According to r2SCAN+rVV10, NaIr2As2 in I4/mmm has an average volume per atom of 19.4 Å³/atom. At the HSE06 level, Ac2CuRbSe3Te in #63 shows a theoretical electronic band gap of 1.67 eV. According to r2SCAN, F6HgKSn in #1 has a static dielectric constant κ of 6.3. According to PBEsol, Li2Mo2N4Zn in #186 has a heat of formation of -0.62 eV atom⁻¹. According to r2SCAN, P4S in #38 has an electronic part of the relative permittivity at the r²SCAN level of 7.70. At the a calculation of effective masses (r2SCAN on HSE06's structure, without spin-orbit coupling) level, AsBiGeO6 in #149 shows a direction-averaged hole mass of 0.61 m₀, a conduction-band density of states effective mass of 0.44 m₀, a lightest principal electron mass of 0.39 m₀, a maximum directional electron effective mass of 0.62 m₀, a splitting between the lowest and next conduction bands at the conduction band minimum of 1.27 eV and a valence-band DOS effective mass of 0.97 m₀. According to r2SCAN, aluminium monotelluride in #194 has a conduction-band density of states effective mass of 0.75 m₀, a lightest principal electron mass of 0.42 m₀, a maximum directional electron effective mass of 0.52 m₀, a splitting between the lowest and next conduction bands at the conduction band minimum of 0.54 eV, a valence-band DOS effective mass of 0.63 m₀ and a mh* along the lightest direction of 0.16 m₀. At the r2SCAN level, Ni2P2V in #166 shows a density of 6.28 g/cm^3, an E_hull (compound itself excluded from the hull) of 250 meV per atom, a crystal binding energy relative to isolated atoms of 4.60 eV atom⁻¹ and a density of states at the Fermi level of 0.47 per eV per atom.